[r2SCAN+rVV10 shifted to the HSE06 gap] C9H9N5O3 (space group Cc): absorption threshold for vertical transitions at α = 1 μm⁻¹ = 3.62 eV, calculated absorption edge offset above Eg = 0.01 eV, absorption threshold for vertical transitions at α = 10 μm⁻¹ = 3.76 eV, optical absorption coefficient for vertical transitions at a wavelength of 589 nm = 0.00 per μm, photovoltaic efficiency limit of a 0.5 μm film from direct optical transitions = 0.8 %
[r2SCAN shifted to the HSE06 gap] Gd3ONSe2 (space group C2/m): absorption threshold for vertical transitions at α = 1 μm⁻¹ = 2.93 eV, calculated absorption edge offset above Eg = 0.16 eV, absorption threshold for vertical transitions at α = 10 μm⁻¹ = 3.52 eV, optical absorption coefficient for vertical transitions at a wavelength of 589 nm = 0.00 per μm, photovoltaic efficiency limit of a 0.5 μm film from direct optical transitions = 5.2 %